α-cristobalite SiO2(101) with a single-silanol density of 4.9 nm⁻², band of the antisymmetric deformation of CH3 bonded to O (6 modes per cell) at the reacting site after the step O-H* + Si(nPr)(OMe)3 → O-Si(OMe)3* + C3H8, 1.6 nm² per periodic cell by GGA-PBEsol (remark: such values missed their lab check in r2SCAN+rVV10; the product may have lower forms) -> harmonic freq. (intensity-weighted avg.) 1426 cm⁻¹